DFT results

compound	space group	functional	result	measured
Zr-Ru-V compound ZrRuV	P6̄2m	PET-MAD-S 1.6 (machine-learned potential)	elastic constant C44 30.54 GPa; maximum phonon frequency at Γ (simulation cell) 270.9 cm⁻¹	-
scandium aluminate (ScAlO₃)	R3̄	SevenNet-l3i5 (machine-learned potential)	elastic constant C44 94.70 GPa; polycrystalline Poisson's ratio ν (Hill average) 0.297; longitudinal acoustic velocity (polycrystalline average) 8.988 km s⁻¹; aggregate shear-wave velocity V_S 4.833 km s⁻¹; Debye temperature derived from elastic moduli 738.5 K	ScAlO3 (perovskite, Pnma): longitudinal speed of sound = 10.08 km/s (isotropic aggregate), transverse speed of sound = 5.72 km/s (isotropic aggregate)
Sc2PCl3	P4/mmm	PET-MAD-S 1.6 (machine-learned potential)	elastic constant C44 24.70 GPa; maximum phonon frequency at Γ (simulation cell) 282.1 cm⁻¹	-
LiBS2	I-42d	DFT-PBE	elastic constant C44 57.88 GPa; polycrystalline Poisson's ratio ν (Hill average) 0.270; longitudinal acoustic velocity (polycrystalline average) 7.352 km s⁻¹; aggregate shear-wave velocity V_S 4.128 km s⁻¹; Debye temperature derived from elastic moduli 555.2 K	-